With PBEsol + transition-state theory with r2SCAN vibrations, we obtain for IrSi (Pnma) (0.2 at.% excess Si) (remark: the same calculation in r2SCAN missed its lab check on diffusion in compounds; the perfect crystal would probably distort at 0 K; a lower path may exist; the crystal distorts easily, so it may depend on the cell; may not be converged with the cell's size) a diffusion activation energy Q of Ir along [100] for net transport, not tracer diffusion, at 300 °C of 3.06 eV, a log10 of the mass-transport (non-tracer) diffusion coefficient of Ir along the a axis in cm²/s at 100 °C of -44.7, a log10 of the mass-transport (non-tracer) diffusion coefficient of Ir along the a axis in cm²/s at 300 °C of -30.3 and a log10 of the mass-transport (non-tracer) diffusion coefficient of Ir along the a axis in cm²/s at 400 °C of -26.3.